Computed values

Within r2SCAN+rVV10, Ag2PbCl4 (C2/m) is found to have an electrons per atom (filled shells, Ag 4d) of 9.9, a band centre from the valence band top (filled shells, Ag 4d) of -1.97 eV, an electrons per atom (filled shells, Pb 6s) of 2.0, a band centre from the valence band top (filled shells, Pb 6s) of -6.31 eV, an electrons per atom (filled shells, Pb 6p) of 1.2 and an electrons per atom (filled shells, Cl 3p) of 5.5.